Calculated properties

When Ag<sub>2</sub>In<sub>2</sub>GaSn<sub>3</sub> (space group C222, orthorhombic) is calculated with DFT (r2SCAN), the density is 7.758 g/cm^3. We ran HSE03 on Hf<sub>8</sub>Ru<sub>3</sub>Pd (space group P4/mmm, tetragonal) and found that its mean atomic volume is 18.8 Å³ per atom. When FeCuSi (space group Cmcm, orthorhombic) (at a pressure of 8 GPa) is calculated with hybrid DFT (HSE06), the calculated E<sub>gap</sub> is 0.00 eV. When Ag<sub>3</sub>CrH<sub>6</sub> (space group C2/m, monoclinic) is calculated with HSEsol, the harmonic mean of the directional hole effective masses is 0.311 m_e and the maximum site-projected spin moment is 3.013 μB. We ran SOGGA on NbMn3Ga2C2 (space group P3m1) (spins ferromagnetic) and found that its total magnetic moment per atom is 0.62 Bohr magnetons per atom. When NpFe<sub>2</sub>Si<sub>2</sub> (space group I4/mmm, tetragonal) is calculated with DFT (LDA), the calculated E<sub>gap</sub> is 0.00 eV. We ran rev-vdW-DF2 on Ba<sub>2</sub>TlPCl<sub>2</sub> (space group P-6m2, hexagonal) (-2.25% axial strain in the [1-100] direction) and found that its mean atomic volume is 34.9 Å³ per atom. When AsSb (space group P2<sub>1</sub>/m, monoclinic) is calculated with MACE-MPA-0 (machine-learned potential) (remark: doubtful: it includes the strain energy of another functional's geometry), the heat of formation is 0.04 eV/atom. When CdZnSSe (space group P6<sub>3</sub>mc, hexagonal) (-2% (10-10) biaxial strain) is calculated with PET-OMAD-S+D3(BJ) (machine-learned potential), the mean atomic volume is 22.4 Å³ per atom. We ran PET-OMat-S (machine-learned potential) on Nb<sub>3</sub>Al (space group P4/mmm, tetragonal) (+1.5% [110]/[001] shear strain) and found that its energy difference ΔE with respect to the unstrained lattice is 0.613 meV atom⁻¹ and its shear component of the stress tensor is 0.747 GPa. When Ba<sub>2</sub>Ge<sub>2</sub>AsP<sub>3</sub> (space group C2, monoclinic) is calculated with M11, the calculated E<sub>gap</sub> is 4.66 eV. When B<sub>2</sub>AsSb (space group R3m, rhombohedral) is calculated with hybrid DFT (HSE06), the mean atomic volume is 15.7 Å³ per atom.